SnPtS4 in P3m1, -2% biaxial strain in the (0001) plane by r²SCAN+rVV10 → hole eff. mass (directional harmonic avg.) 1.535 m₀, strain energy 10.97 meV atom⁻¹, avg. in-plane stress (+ = tension) -4.180 GPa